With r2SCAN, we obtain for Zn substituting for Pt in Pt2Si (I4/mmm) (3.12% Zn) a DOS near EF (about ±0.4 eV) of 0.284 states/eV per atom.
With r2SCAN+SOC, we obtain for neutral Vac_Te in tetragonal magnesium telluride (MgTe) (No. 136) (supercell of 32 atoms, under magnesium-rich conditions) (remark: doubtful: it includes the strain energy of another functional's geometry) an E_f of 2.0 eV.
Calculations on neutral Lu_Ba in double perovskite Ba2LuIrO6 (30-atom supercell) with r2SCAN yield an average outward displacement of the defect's nearest neighbors of -0.106 Å and a maximum displacement of a host atom from its unrelaxed position of 0.786 Å.
With PBEsol, we obtain for neutral Vac_Zn (site 2 of 3) in orthorhombic MgCd2Zn3Te6 (No. 25) (24-atom supercell) a computed HOMO-LUMO gap of 0.000 eV.
With r2SCAN, we obtain for Co_Ni in tetragonal V7Ni (No. 139) (1-in-4 replacement) an energy of substitution of -0.1 eV.
With PBEsol+DMFT, we obtain for trigonal Pd2TeSe6(0001) surface (No. 162) (4.8-Å-thick slab) a max. long-lived d moment (PM state) of 0.021 μB and an instantaneous d-shell moment (maximum over sites) of 0.974 μB.
With MACE-MPA-0 (machine-learned potential), we obtain for hexagonal Y6MnSn2(10-10) surface (No. 189) (7.0-Å-thick slab) a specific surface energy of 0.9 J/m².
With PBEsol, we obtain for rhombohedral Sc3Pt4In (No. 166) a DOS near EF (about ±0.2 eV) of 0.489 states/eV per atom, a G_VRH of 36.28 GPa, a VRH Young's modulus of 100.8 GPa, a single-crystal elastic constant C11 of 223.8 GPa, a single-crystal elastic constant C12 of 132.8 GPa and a single-crystal elastic constant C13 of 107.7 GPa.